Calculated properties

We ran PBEsol+SOC on CsCaP (P4/nmm) and found that its electron effective mass is 0.54 electron masses.
We ran DFT-PBEsol on NbIrZn (Cmcm) and found that its formation energy is -0.39 eV per atom.
When monoclinic HfBaAs2O8 (C2/m) is calculated with DFT-HSE06, the mean distance from the Hf site to its 6 nearest neighbours is 2.056 Å.
We ran HISS on tetragonal Ti3C2N (I4/mmm) (on the lattice of Zr3C2N) and found that its density of states within about 0.2 eV of the Fermi level is 0.236 states/eV per atom.